## (11-20) AlBAsSb surface [R3m], 5.8 Å thick
revPBE results
work function: 4.85 eV